Task: estimate the r2SCAN result for PdPtGa (Pnma).
Answer: D(EF) 0.41 per eV per atom

Task: estimate the HSE06 result for C14H10Br2HgN4S2 (C2/c).
Answer: calculated band gap Eg 3.78 eV

Task: estimate the r²SCAN+rVV10 result for TlCdSF (R-3m).
Answer: volume per atom 23.9 A^3/atom

Task: estimate the r2SCAN result for Ir2ZnIn4 (R-3m).
Answer: imaginary part of the dielectric constant due to interband transitions at 0.5 eV 67, imaginary part of the dielectric constant due to interband transitions at 0.75 eV 42, imaginary part of the dielectric constant due to interband transitions at 1 eV 30, imaginary part of the dielectric constant due to interband transitions at 1.25 eV 25, imaginary part of the dielectric constant due to interband transitions at 1.5 eV 18 and imaginary part of the dielectric constant due to interband transitions at 2 eV 16